Computed values

Within HSE06 on r²SCAN geometries, an O atom (bonded to 1 In and 3 Zn; 3.12 Å from the defect) at an O vacancy holding one H (charge +1; as H on metal; the missing O was bonded to 1 In and 2 Zn; nearest metals Zn at 1.8 Å, Zn at 1.9 Å, In at 2.4 Å, In at 3.4 Å and Zn at 3.5 Å) in amorphous In-Zn oxide (In:Zn = 1:1) (remark: such values missed their lab check; a learned potential made the glass) is found to have a C_Q(¹⁷O) of -2.47 MHz. An O atom (bonded to 1 In and 2 Ga; to 2 In and 2 Ga without the defect; 2.95 Å from the defect) at an O vacancy (charge +2; the missing O was bonded to 1 In and 2 Ga; nearest metals Ga at 1.9 Å, In at 2.0 Å, Ga at 2.2 Å, In at 2.9 Å and Ga at 3.6 Å) in amorphous multicomponent oxide with In, Ga and Zn cations in a mole ratio of 2:3:1 was studied in LAK on r²SCAN geometries (remark: such values missed their lab check; a learned potential made the glass; includes a lasting rearrangement of the glass), where its C_Q(¹⁷O) equals 4.12 MHz. An O atom (bonded to 3 Ga; 3.21 Å from the defect) (the higher in coupling of 2 such) at an O vacancy (charge 0; the missing O was bonded to 3 Ga; nearest metals Ga at 1.6 Å, Ga at 1.6 Å, Ga at 2.9 Å, Zn at 3.7 Å and Ga at 3.7 Å) in non-crystalline Ga-Zn oxide of metal composition Ga:Zn = 5:1 was studied in DFT (r2SCAN) (remark: such values missed their lab check; a learned potential made the glass), where its C_Q(¹⁷O) equals 5.87 MHz and its electric-field-gradient (EFG) asymmetry η equals 0.19. Within LAK on r²SCAN geometries, an O atom (neighbours In at 2.05 Å (which has 7 O), In at 2.09 Å (5 O), Ga at 2.11 Å (5 O), In at 2.14 Å (5 O); 2.52 Å from the defect) at interstitial H (charge -1; as H on metal; nearest metals Ga at 1.6 Å, In at 2.1 Å, In at 2.6 Å, In at 3.2 Å and In at 3.5 Å) in amorphous In-Ga oxide (In:Ga = 2:1) (remark: such values missed their lab check; a learned potential made the glass; usually not the lowest form at this charge) is found to have a C_Q(¹⁷O) of 2.04 MHz and an electric-field-gradient (EFG) asymmetry η of 0.42. An O atom (bonded to 2 In and 1 Zn at 2.02 to 2.12 Å) in non-crystalline In-Zn oxide of metal composition In:Zn = 1:2 (quenched, defect-free, sample ID 6) was studied in r²SCAN with semicore states (remark: such values missed their lab check; a learned potential made the glass), where its C_Q(¹⁷O) equals 4.50 MHz. An O atom (bonded to 3 Ga; 3.08 Å from the defect) at an O vacancy holding one H (charge -1; as H on metal; the missing O was bonded to 3 In and 1 Ga; nearest metals Ga at 1.5 Å, In at 2.4 Å, In at 2.4 Å, In at 2.5 Å and Ga at 3.6 Å) in non-crystalline In-Ga oxide of metal composition In:Ga = 1:1 was studied in DFT (r2SCAN) (remark: such values missed their lab check; a learned potential made the glass; it may ionize in a larger cell; metals trap two of the electrons, and in HSE06 such forms are almost never as stable as charge +1), where its C_Q(¹⁷O) equals 6.97 MHz and its electric-field-gradient (EFG) asymmetry η equals 0.15. Within LAK on r²SCAN geometries, an O atom (bonded to 3 Ga; 3.69 Å from the defect) at an O vacancy holding two H (charge 0; as two H on metals; the missing O was bonded to 3 Ga; nearest metals Ga at 1.6 Å, Ga at 2.0 Å, Ga at 2.1 Å, Ga at 3.0 Å and Ga at 3.6 Å) in glassy Ga₂O₃ (remark: such values missed their lab check; a learned potential made the glass) is found to have a C_Q(¹⁷O) of 3.64 MHz. An O atom (bonded to 3 In and 1 Ga; 3.08 Å from the defect) at an O vacancy holding one H (charge -1; as H on metal; the missing O was bonded to 4 In; nearest metals In at 2.2 Å, In at 2.3 Å, In at 2.5 Å, In at 2.6 Å and Ga at 3.5 Å) in amorphous In-Ga-Zn oxide (In:Ga:Zn = 3:1:1) was studied in HSE06 on r²SCAN geometries (remark: such values missed their lab check; a learned potential made the glass; it may ionize in a larger cell; metals trap two of the electrons, and in HSE06 such forms are almost never as stable as charge +1), where its C_Q(¹⁷O) equals -1.72 MHz. Within HSE06 on r²SCAN geometries, an O atom (bonded to 3 In; 3.58 Å from the defect) at an O vacancy (charge +2; the missing O was bonded to 3 In and 1 Zn; nearest metals In at 2.0 Å, Zn at 2.4 Å, In at 2.5 Å, In at 2.6 Å and Zn at 3.2 Å) in non-crystalline In-Zn oxide of metal composition In:Zn = 2:1 (remark: such values missed their lab check; a learned potential made the glass) is found to have a C_Q(¹⁷O) of 5.91 MHz. An O atom (bonded to 2 Ga and 1 Zn; 3.19 Å from the defect) at an O vacancy (charge 0; the missing O was bonded to 3 Ga; nearest metals Ga at 1.4 Å, Ga at 1.5 Å, Ga at 2.8 Å, Ga at 3.4 Å and Ga at 3.6 Å) in non-crystalline Ga-Zn oxide of metal composition Ga:Zn = 2:1 was studied in HSE06 on r²SCAN geometries (remark: such values missed their lab check; a learned potential made the glass; includes a lasting rearrangement of the glass; the sign means little, as η is near 1), where its C_Q(¹⁷O) equals -5.37 MHz. An O atom (bonded to 1 In and 3 Zn at 1.92 to 2.14 Å) in amorphous multicomponent oxide with In, Ga and Zn cations in a mole ratio of 1:3:6 (quenched, defect-free, sample ID 7) was studied in LAK on r²SCAN geometries (remark: such values missed their lab check; a learned potential made the glass), where its C_Q(¹⁷O) equals 3.15 MHz. An O atom (bonded to 2 In and 2 Zn; 3.28 Å from the defect) at interstitial H (charge -1; as H on metal; nearest metals In at 1.8 Å, In at 2.7 Å, Zn at 2.8 Å, Zn at 2.9 Å and Zn at 3.5 Å) in amorphous multicomponent oxide with In, Ga and Zn cations in a mole ratio of 2:1:1 was studied in DFT (r2SCAN) (remark: such values missed their lab check; a learned potential made the glass; usually not the lowest form at this charge), where its C_Q(¹⁷O) equals 4.29 MHz and its electric-field-gradient (EFG) asymmetry η equals 0.27. Within r²SCAN with semicore states, an O atom (bonded to 1 In and 3 Zn at 2.02 to 2.10 Å) in non-crystalline In-Zn oxide of metal composition In:Zn = 5:1 (quenched, defect-free, sample ID 3) (remark: such values missed their lab check; a learned potential made the glass) is found to have a C_Q(¹⁷O) of -2.90 MHz. Within r²SCAN with semicore states, an O atom (bonded to 4 In at 2.14 to 2.45 Å) in non-crystalline In-Ga oxide of metal composition In:Ga = 3:1 (quenched, defect-free, sample ID 7) (remark: such values missed their lab check; a learned potential made the glass) is found to have a C_Q(¹⁷O) of -3.94 MHz. An O atom (bonded to 4 Zn; 3.03 Å from the defect) at an O vacancy (charge 0; the missing O was bonded to 1 Ga and 3 Zn; nearest metals Zn at 1.5 Å, Zn at 1.6 Å, Zn at 1.6 Å, Ga at 2.6 Å and Zn at 3.2 Å) in non-crystalline Ga-Zn oxide of metal composition Ga:Zn = 1:5 was studied in HSE06 on r²SCAN geometries (remark: such values missed their lab check; a learned potential made the glass), where its C_Q(¹⁷O) equals -1.46 MHz. Within HSE06 on r²SCAN geometries, an O atom (bonded to 1 In, 1 Ga and 1 Zn; 3.25 Å from the defect) at interstitial H (charge -1; as H on metal; nearest metals Zn at 1.6 Å, In at 1.9 Å, Zn at 2.4 Å, Zn at 2.5 Å and Ga at 2.9 Å) in amorphous In-Ga-Zn oxide (In:Ga:Zn = 2:1:3) (remark: such values missed their lab check; a learned potential made the glass; usually not the lowest form at this charge) is found to have a C_Q(¹⁷O) of 5.38 MHz.